DFT results

[transition-state theory on HSE06-D3(BJ)//r²SCAN+rVV10 with a ωB97M-V cluster correction] biaxially strained H-covered Si(001)-(2×1), ε = +3.0%, reaction GeH4(g) + H* → GeH3* + H2(g) (exchange with a surface group; the two bonds swap partners) at a surface Si atom, 2.51 nm² simulation cell (remark: not checked against measurements; a lower path may exist): log10 of the rate of crossing the barrier in s⁻¹ (from the gas at 1 Torr, per free site, 400 °C) = -16.0, log10 of the rate of crossing the barrier in s⁻¹ (from the gas at 1 Torr, per free site, 600 °C) = -11.3, log10 of the rate of crossing the barrier in s⁻¹ (from the gas at 1 Torr, per free site, 800 °C) = -8.4, log10 of the rate of crossing the barrier in s⁻¹ (from the gas at 1 Torr, per free site, 1000 °C) = -6.3, log10 of the rate constant of crossing the barrier in s⁻¹ (from the adsorbed state, 400 °C) = -8.8, log10 of the rate constant of crossing the barrier in s⁻¹ (from the adsorbed state, 600 °C) = -3.9
[r²SCAN+rVV10//rev-vdW-DF2] net reaction MoBr4(gas) + 2 CH3OH(gas) → Mo(solid) + 2 HCHO(gas) + 4 HBr(gas) (remark: this method missed its lab check, putting depositions too far uphill): electronic reaction energy = 3.89 eV, reaction free energy with each gas at 1 bar (200 °C) = 1.52 eV, reaction free energy with each gas at 1 bar (300 °C) = 1.15 eV, reaction free energy with each gas at 1 bar (400 °C) = 0.78 eV
[HSE06 on r²SCAN geometries] indium zinc oxide (amorphous, 2 In per 1 Zn), O atom (bonded to 2 In and 1 Zn; 3.58 Å from the defect) at interstitial H (charge -1; as H on metal; nearest metals In at 1.8 Å, In at 1.9 Å, Zn at 2.9 Å, In at 3.0 Å and Zn at 3.4 Å) (remark: such values missed their lab check; a learned potential made the glass; usually not the lowest form at this charge): quadrupole coupling C_Q of ¹⁷O = 5.49 MHz
[r²SCAN+rVV10] fully strained (unrelaxed in-plane) epitaxial Au layer on W(100), 2 ML coverage (remark: the slab's magnetism may be an artefact): work function = 4.81 eV, shortest distance from the first layer to substrate W = 2.84 Å, Bader charge per atom of the first layer = -0.41 e, magnitude of the top layer's Hirshfeld spin moment per atom = 0.00 μB, top layer's d-band centre relative to the Fermi level = -3.63 eV